Relaxed structures from a DFT study of SiH3SiH2 adsorbed on Si-terminated tetragonal MoSi2(112) precovered with 6.5 Br per nm²

They can include metastable forms and reference structures, such as a clean host or a free molecule. Learned potentials proposed many of the starting structures, and made any amorphous part.

A slab (Br8H5Mo24Si62), relaxed in rev-vdW-DF2 with the first 48 atoms held:
99
Lattice="12.8556 0 0 -3.222 9.6417 0 0 0 27.5" pbc="T T F"
Si 3.178 3.18 6
Si 9.606 3.18 6
Si -0.039 6.394 6
Si 6.389 6.394 6
Si 3.172 9.608 6
Si 9.6 9.608 6
Si 5.609 2.397 6.673
Si 12.036 2.397 6.673
Si 2.392 5.611 6.673
Si 8.82 5.611 6.673
Si -0.825 8.825 6.673
Si 5.603 8.825 6.673
Mo 1.581 1.583 7.321
Mo 8.009 1.583 7.321
Mo 4.793 4.797 7.321
Mo 11.22 4.797 7.321
Mo 1.576 8.011 7.321
Mo 8.004 8.011 7.321
Si 3.982 0.769 7.968
Si 10.41 0.769 7.968
Si 0.765 3.983 7.968
Si 7.193 3.983 7.968
Si 3.977 7.197 7.968
Si 10.404 7.197 7.968
Si 3.196 3.199 8.641
Si 9.624 3.199 8.641
Si -0.02 6.413 8.641
Si 6.407 6.413 8.641
Si 3.191 9.627 8.641
Si 9.619 9.627 8.641
Mo 5.597 2.385 9.289
Mo 12.024 2.385 9.289
Mo 2.38 5.599 9.289
Mo 8.808 5.599 9.289
Mo -0.836 8.813 9.289
Mo 5.591 8.813 9.289
Si 1.57 1.571 9.937
Si 7.997 1.571 9.937
Si 4.781 4.785 9.937
Si 11.209 4.785 9.937
Si 1.564 7.999 9.937
Si 7.992 7.999 9.937
Si 4 0.787 10.609
Si 10.428 0.787 10.609
Si 0.784 4.001 10.609
Si 7.212 4.001 10.609
Si 3.995 7.215 10.609
Si 10.423 7.215 10.609
Mo 3.179 3.199 11.228
Mo 3.181 9.607 11.247
Mo 9.611 3.198 11.264
Mo -0.014 6.389 11.291
Mo 6.402 6.392 11.258
Mo 9.63 9.632 11.252
Si 5.528 2.405 11.851
Si 12.052 2.395 11.863
Si 8.835 5.606 11.857
Si 2.333 5.662 11.884
Si -0.811 8.827 11.874
Si 5.566 8.82 11.92
Si 1.612 1.614 12.591
Si 4.978 4.744 12.558
Si 8.084 1.536 12.664
Si 11.241 4.775 12.724
Si 1.637 8.041 12.733
Si 8.012 8.023 12.731
Mo 10.459 0.783 13.108
Mo 10.412 7.22 13.093
Mo 3.986 0.786 13.162
Mo 7.293 4.045 13.238
Mo 4.063 7.242 13.248
Mo 0.805 3.927 13.251
Si 9.688 3.116 13.84
Si 6.497 6.399 13.811
Si -0.138 6.682 13.833
Si 9.623 9.561 13.823
Si 3.147 4.8 13.943
Si 6.106 1.883 14.097
Si 3 9.248 14.4
Si -0.734 2.243 14.467
Si 2.877 2.561 14.538
Si 9.183 5.501 14.466
Si 5.996 8.693 14.533
Si -0.903 8.956 14.537
Br 0.331 5.241 15.605
Br 6.49 3.41 15.817
Br 3.708 6.185 15.773
Br 11.92 2.181 16.734
Br 9.221 5.483 16.735
Br 2.632 9.268 16.682
Br 2.756 2.612 16.805
Br -1.084 8.626 16.777
Si 6.504 8.565 16.849
H 8.002 8.56 16.751
H 6.077 7.243 17.409
H 8.579 1.87 17.467
Si 9.004 0.674 18.25
H 7.87 0.196 19.093
H 10.134 1.052 19.152

A slab (Br8H5Mo24Si62), relaxed in rev-vdW-DF2 with the first 48 atoms held:
99
Lattice="12.8556 0 0 -3.222 9.6417 0 0 0 27.5" pbc="T T F"
Si 3.178 3.18 6
Si 9.606 3.18 6
Si -0.039 6.394 6
Si 6.389 6.394 6
Si 3.172 9.608 6
Si 9.6 9.608 6
Si 5.609 2.397 6.673
Si 12.036 2.397 6.673
Si 2.392 5.611 6.673
Si 8.82 5.611 6.673
Si -0.825 8.825 6.673
Si 5.603 8.825 6.673
Mo 1.581 1.583 7.321
Mo 8.009 1.583 7.321
Mo 4.793 4.797 7.321
Mo 11.22 4.797 7.321
Mo 1.576 8.011 7.321
Mo 8.004 8.011 7.321
Si 3.982 0.769 7.968
Si 10.41 0.769 7.968
Si 0.765 3.983 7.968
Si 7.193 3.983 7.968
Si 3.977 7.197 7.968
Si 10.404 7.197 7.968
Si 3.196 3.199 8.641
Si 9.624 3.199 8.641
Si -0.02 6.413 8.641
Si 6.407 6.413 8.641
Si 3.191 9.627 8.641
Si 9.619 9.627 8.641
Mo 5.597 2.385 9.289
Mo 12.024 2.385 9.289
Mo 2.38 5.599 9.289
Mo 8.808 5.599 9.289
Mo -0.836 8.813 9.289
Mo 5.591 8.813 9.289
Si 1.57 1.571 9.937
Si 7.997 1.571 9.937
Si 4.781 4.785 9.937
Si 11.209 4.785 9.937
Si 1.564 7.999 9.937
Si 7.992 7.999 9.937
Si 4 0.787 10.609
Si 10.428 0.787 10.609
Si 0.784 4.001 10.609
Si 7.212 4.001 10.609
Si 3.995 7.215 10.609
Si 10.423 7.215 10.609
Mo 3.18 3.201 11.246
Mo 3.192 9.606 11.243
Mo 9.614 3.213 11.293
Mo -0.039 6.391 11.269
Mo 6.391 6.378 11.253
Mo 9.642 9.611 11.26
Si 8.791 5.665 11.824
Si 5.575 2.402 11.879
Si 12.047 2.388 11.873
Si 2.339 5.646 11.862
Si -0.807 8.826 11.871
Si 5.621 8.796 11.851
Si 1.642 1.606 12.62
Si 4.932 4.736 12.603
Si 8.012 1.546 12.672
Si -1.568 4.74 12.653
Si 1.595 8.001 12.724
Si 8.003 7.974 12.809
Mo 4.045 0.807 13.146
Mo 10.446 0.76 13.093
Mo -2.403 7.254 13.223
Mo 4.048 7.257 13.215
Mo 0.792 3.944 13.282
Mo 7.253 4 13.268
Si -0.038 6.481 13.839
Si 3.225 9.536 13.777
Si -3.184 9.572 13.799
Si 9.645 2.929 13.919
Si 6.423 6.412 13.901
Si 3.067 4.917 14.016
Si 9.307 5.182 14.161
Si -0.59 2.087 14.497
Si 5.997 2.087 14.451
Si 2.921 2.63 14.519
Si -0.421 8.764 14.51
Si 5.878 8.804 14.455
Si 6.518 4.607 15.689
Br 0.102 5.042 15.707
H 6.33 6.21 15.671
Br 3.227 6.596 15.725
Br 9.694 6.711 15.866
H 5.088 4.335 16.034
Br 6.236 1.615 16.705
Br 11.909 1.953 16.745
Br 5.914 8.793 16.727
Br 2.658 2.64 16.78
Br -0.389 8.627 16.776
H 8.987 3.703 17.542
Si 7.744 4.511 17.722
H 8.101 5.886 18.184
H 6.849 3.895 18.741

A slab (Br8H5Mo24Si62), relaxed in rev-vdW-DF2 with the first 48 atoms held:
99
Lattice="12.8556 0 0 -3.222 9.6417 0 0 0 27.5" pbc="T T F"
Si 3.178 3.18 6
Si 9.606 3.18 6
Si -0.039 6.394 6
Si 6.389 6.394 6
Si 3.172 9.608 6
Si 9.6 9.608 6
Si 5.609 2.397 6.673
Si 12.036 2.397 6.673
Si 2.392 5.611 6.673
Si 8.82 5.611 6.673
Si -0.825 8.825 6.673
Si 5.603 8.825 6.673
Mo 1.581 1.583 7.321
Mo 8.009 1.583 7.321
Mo 4.793 4.797 7.321
Mo 11.22 4.797 7.321
Mo 1.576 8.011 7.321
Mo 8.004 8.011 7.321
Si 3.982 0.769 7.968
Si 10.41 0.769 7.968
Si 0.765 3.983 7.968
Si 7.193 3.983 7.968
Si 3.977 7.197 7.968
Si 10.404 7.197 7.968
Si 3.196 3.199 8.641
Si 9.624 3.199 8.641
Si -0.02 6.413 8.641
Si 6.407 6.413 8.641
Si 3.191 9.627 8.641
Si 9.619 9.627 8.641
Mo 5.597 2.385 9.289
Mo 12.024 2.385 9.289
Mo 2.38 5.599 9.289
Mo 8.808 5.599 9.289
Mo -0.836 8.813 9.289
Mo 5.591 8.813 9.289
Si 1.57 1.571 9.937
Si 7.997 1.571 9.937
Si 4.781 4.785 9.937
Si 11.209 4.785 9.937
Si 1.564 7.999 9.937
Si 7.992 7.999 9.937
Si 4 0.787 10.609
Si 10.428 0.787 10.609
Si 0.784 4.001 10.609
Si 7.212 4.001 10.609
Si 3.995 7.215 10.609
Si 10.423 7.215 10.609
Mo 3.209 3.195 11.249
Mo 9.603 3.203 11.244
Mo -0.035 6.413 11.264
Mo 6.415 6.399 11.296
Mo 3.209 9.626 11.292
Mo 9.614 9.604 11.271
Si 2.416 5.61 11.848
Si 5.612 2.405 11.867
Si 12.018 2.413 11.907
Si 8.757 5.628 11.884
Si -0.837 8.818 11.864
Si 5.603 8.824 11.985
Si 8.072 1.635 12.648
Si -1.489 4.746 12.58
Si 8.095 7.998 12.596
Si 1.563 1.585 12.713
Si 4.783 4.785 12.689
Si 1.551 7.99 12.749
Mo 3.962 0.781 13.094
Mo 10.495 0.815 13.15
Mo 0.836 4.005 13.117
Mo 3.956 7.166 13.14
Mo -2.378 7.251 13.229
Mo 7.2 3.955 13.276
Si 6.257 0.192 13.771
Si 3.166 3.122 13.825
Si -3.199 9.597 13.845
Si 0.036 6.33 13.851
Si 6.256 6.582 13.868
Si 9.527 4.836 13.996
Si 2.524 5.503 14.447
Si -0.449 2.249 14.526
Si 5.434 2.451 14.507
Si 9.357 2.561 14.543
Si -0.509 8.718 14.467
Si 6.858 8.718 14.751
Br 3.857 8.575 15.535
Br 6.664 5.124 15.69
Br 9.928 6.375 15.757
H 1.633 2.202 16.662
Br 2.6 5.445 16.725
Br -0.426 8.677 16.737
Si 0.138 2.194 16.82
Br 5.26 2.174 16.759
Br 9.03 2.441 16.789
Br 7.239 8.502 16.963
H -0.639 5.263 17.371
H -0.262 0.906 17.466
Si -0.483 4.016 18.172
H 11.092 3.722 18.879
H 0.589 4.221 19.192

A slab (Br8H5Mo24Si62), relaxed in rev-vdW-DF2 with the first 48 atoms held:
99
Lattice="12.8556 0 0 -3.222 9.6417 0 0 0 27.5" pbc="T T F"
Si 3.178 3.18 6
Si 9.606 3.18 6
Si -0.039 6.394 6
Si 6.389 6.394 6
Si 3.172 9.608 6
Si 9.6 9.608 6
Si 5.609 2.397 6.673
Si 12.036 2.397 6.673
Si 2.392 5.611 6.673
Si 8.82 5.611 6.673
Si -0.825 8.825 6.673
Si 5.603 8.825 6.673
Mo 1.581 1.583 7.321
Mo 8.009 1.583 7.321
Mo 4.793 4.797 7.321
Mo 11.22 4.797 7.321
Mo 1.576 8.011 7.321
Mo 8.004 8.011 7.321
Si 3.982 0.769 7.968
Si 10.41 0.769 7.968
Si 0.765 3.983 7.968
Si 7.193 3.983 7.968
Si 3.977 7.197 7.968
Si 10.404 7.197 7.968
Si 3.196 3.199 8.641
Si 9.624 3.199 8.641
Si -0.02 6.413 8.641
Si 6.407 6.413 8.641
Si 3.191 9.627 8.641
Si 9.619 9.627 8.641
Mo 5.597 2.385 9.289
Mo 12.024 2.385 9.289
Mo 2.38 5.599 9.289
Mo 8.808 5.599 9.289
Mo -0.836 8.813 9.289
Mo 5.591 8.813 9.289
Si 1.57 1.571 9.937
Si 7.997 1.571 9.937
Si 4.781 4.785 9.937
Si 11.209 4.785 9.937
Si 1.564 7.999 9.937
Si 7.992 7.999 9.937
Si 4 0.787 10.609
Si 10.428 0.787 10.609
Si 0.784 4.001 10.609
Si 7.212 4.001 10.609
Si 3.995 7.215 10.609
Si 10.423 7.215 10.609
Mo 3.209 3.195 11.249
Mo 9.603 3.202 11.244
Mo -0.035 6.413 11.264
Mo 6.415 6.399 11.296
Mo 3.209 9.626 11.292
Mo 9.614 9.604 11.27
Si 2.416 5.61 11.848
Si 5.612 2.405 11.867
Si 12.018 2.413 11.907
Si 8.757 5.628 11.884
Si -0.837 8.818 11.864
Si 5.603 8.824 11.985
Si 8.072 1.635 12.649
Si -1.489 4.746 12.58
Si 8.095 7.998 12.596
Si 1.563 1.585 12.713
Si 4.783 4.785 12.689
Si 1.551 7.99 12.749
Mo 3.962 0.781 13.094
Mo 10.496 0.815 13.15
Mo 0.836 4.005 13.117
Mo 3.956 7.166 13.14
Mo -2.378 7.251 13.229
Mo 7.201 3.955 13.276
Si 6.257 0.192 13.771
Si 3.166 3.123 13.825
Si -3.199 9.597 13.845
Si 0.036 6.329 13.85
Si 6.256 6.582 13.868
Si 9.527 4.837 13.996
Si 2.523 5.503 14.447
Si -0.447 2.248 14.527
Si 5.435 2.451 14.507
Si 9.358 2.562 14.542
Si -0.507 8.717 14.467
Si 6.859 8.718 14.751
Br 3.857 8.576 15.535
Br 6.665 5.124 15.69
Br 9.932 6.374 15.758
H 1.643 2.199 16.653
Br 2.59 5.447 16.726
Br -0.42 8.672 16.737
Si 0.149 2.181 16.817
Br 5.262 2.173 16.76
Br 9.036 2.444 16.79
Br 7.239 8.502 16.963
H -0.666 5.235 17.397
H -0.239 0.885 17.454
Si -0.479 3.986 18.189
H 11.11 3.666 18.911
H 0.602 4.201 19.197

A slab (Br8H5Mo24Si62), relaxed in rev-vdW-DF2 with the first 48 atoms held:
99
Lattice="12.8556 0 0 -3.222 9.6417 0 0 0 27.5" pbc="T T F"
Si 3.178 3.18 6
Si 9.606 3.18 6
Si -0.039 6.394 6
Si 6.389 6.394 6
Si 3.172 9.608 6
Si 9.6 9.608 6
Si 5.609 2.397 6.673
Si 12.036 2.397 6.673
Si 2.392 5.611 6.673
Si 8.82 5.611 6.673
Si -0.825 8.825 6.673
Si 5.603 8.825 6.673
Mo 1.581 1.583 7.321
Mo 8.009 1.583 7.321
Mo 4.793 4.797 7.321
Mo 11.22 4.797 7.321
Mo 1.576 8.011 7.321
Mo 8.004 8.011 7.321
Si 3.982 0.769 7.968
Si 10.41 0.769 7.968
Si 0.765 3.983 7.968
Si 7.193 3.983 7.968
Si 3.977 7.197 7.968
Si 10.404 7.197 7.968
Si 3.196 3.199 8.641
Si 9.624 3.199 8.641
Si -0.02 6.413 8.641
Si 6.407 6.413 8.641
Si 3.191 9.627 8.641
Si 9.619 9.627 8.641
Mo 5.597 2.385 9.289
Mo 12.024 2.385 9.289
Mo 2.38 5.599 9.289
Mo 8.808 5.599 9.289
Mo -0.836 8.813 9.289
Mo 5.591 8.813 9.289
Si 1.57 1.571 9.937
Si 7.997 1.571 9.937
Si 4.781 4.785 9.937
Si 11.209 4.785 9.937
Si 1.564 7.999 9.937
Si 7.992 7.999 9.937
Si 4 0.787 10.609
Si 10.428 0.787 10.609
Si 0.784 4.001 10.609
Si 7.212 4.001 10.609
Si 3.995 7.215 10.609
Si 10.423 7.215 10.609
Mo 6.389 6.412 11.218
Mo 3.211 3.203 11.25
Mo 9.617 3.18 11.25
Mo -0.035 6.414 11.26
Mo 3.205 9.601 11.283
Mo 9.602 9.607 11.277
Si 8.74 5.63 11.842
Si 5.626 2.395 11.873
Si 11.998 2.409 11.889
Si 2.413 5.613 11.864
Si -0.81 8.822 11.856
Si 5.561 8.848 11.886
Si 4.829 4.823 12.587
Si 8.146 7.953 12.609
Si 1.6 1.583 12.732
Si 8.063 1.599 12.719
Si -1.553 4.752 12.679
Si 1.6 7.984 12.71
Mo 3.998 0.79 13.089
Mo 0.825 4.003 13.096
Mo 7.21 3.997 13.154
Mo -2.353 7.264 13.232
Mo 10.487 0.827 13.305
Mo 4.024 7.138 13.256
Si 6.305 0.203 13.834
Si 3.224 3.12 13.821
Si 0.057 6.339 13.838
Si -3.163 9.588 13.832
Si 9.323 5.116 14.077
Si 6.334 8.131 14.079
Si 9.417 2.845 14.387
Si -0.353 2.257 14.454
Si 5.599 2.483 14.528
Si 2.51 5.415 14.476
Si 6.104 5.811 14.481
Si -0.468 8.725 14.458
Br 3.399 8.351 15.614
H 6.538 8.251 15.727
Si 9.978 0.265 15.796
Br 9.724 6.623 15.813
H 8.565 0.4 16.233
Br 0.004 2.395 16.688
Br 9.212 3.076 16.724
Br 2.284 5.344 16.736
Br -0.467 8.791 16.723
Br 5.455 2.149 16.769
Br 5.965 5.754 16.759
H 9.343 9.043 17.598
Si 7.92 9.424 17.806
H 7.172 8.248 18.352
H 11.006 0.925 18.75

A slab (Br8Mo24Si60), relaxed in rev-vdW-DF2 with the first 48 atoms held:
92
Lattice="12.8556 0 0 -3.222 9.6417 0 0 0 27.5" pbc="T T F"
Si 3.178 3.18 6
Si 9.606 3.18 6
Si -0.039 6.394 6
Si 6.389 6.394 6
Si 3.172 9.608 6
Si 9.6 9.608 6
Si 5.609 2.397 6.673
Si 12.036 2.397 6.673
Si 2.392 5.611 6.673
Si 8.82 5.611 6.673
Si -0.825 8.825 6.673
Si 5.603 8.825 6.673
Mo 1.581 1.583 7.321
Mo 8.009 1.583 7.321
Mo 4.793 4.797 7.321
Mo 11.22 4.797 7.321
Mo 1.576 8.011 7.321
Mo 8.004 8.011 7.321
Si 3.982 0.769 7.968
Si 10.41 0.769 7.968
Si 0.765 3.983 7.968
Si 7.193 3.983 7.968
Si 3.977 7.197 7.968
Si 10.404 7.197 7.968
Si 3.196 3.199 8.641
Si 9.624 3.199 8.641
Si -0.02 6.413 8.641
Si 6.407 6.413 8.641
Si 3.191 9.627 8.641
Si 9.619 9.627 8.641
Mo 5.597 2.385 9.289
Mo 12.024 2.385 9.289
Mo 2.38 5.599 9.289
Mo 8.808 5.599 9.289
Mo -0.836 8.813 9.289
Mo 5.591 8.813 9.289
Si 1.57 1.571 9.937
Si 7.997 1.571 9.937
Si 4.781 4.785 9.937
Si 11.209 4.785 9.937
Si 1.564 7.999 9.937
Si 7.992 7.999 9.937
Si 4 0.787 10.609
Si 10.428 0.787 10.609
Si 0.784 4.001 10.609
Si 7.212 4.001 10.609
Si 3.995 7.215 10.609
Si 10.423 7.215 10.609
Mo 9.601 3.204 11.242
Mo 3.192 3.197 11.261
Mo -0.027 6.403 11.272
Mo 6.414 6.398 11.302
Mo 3.205 9.624 11.286
Mo 9.617 9.602 11.283
Si 2.417 5.613 11.846
Si 5.617 2.405 11.864
Si 11.997 2.424 11.855
Si 8.757 5.626 11.884
Si -0.833 8.815 11.864
Si 5.597 8.82 11.979
Si 8.059 1.628 12.647
Si -1.492 4.758 12.575
Si 8.094 7.994 12.598
Si 1.595 1.571 12.681
Si 4.789 4.783 12.693
Si 1.566 7.999 12.745
Mo 3.971 0.784 13.096
Mo 10.487 0.819 13.142
Mo 3.957 7.161 13.148
Mo 0.836 4.017 13.175
Mo -2.374 7.243 13.226
Mo 7.205 3.958 13.275
Si 6.273 0.176 13.781
Si 3.188 3.121 13.832
Si 0.046 6.365 13.849
Si 6.259 6.592 13.877
Si -3.189 9.566 13.867
Si 9.534 4.839 13.998
Si -0.492 2.253 14.289
Si 5.471 2.437 14.505
Si 9.327 2.569 14.536
Si 2.558 5.495 14.469
Si -0.499 8.722 14.467
Si 6.883 8.726 14.754
Br 3.878 8.557 15.556
Br 6.685 5.141 15.695
Br 10.016 6.321 15.784
Br 2.494 5.416 16.738
Br -0.513 8.796 16.733
Br 5.304 2.172 16.758
Br 9.104 2.465 16.793
Br 7.41 8.575 16.941
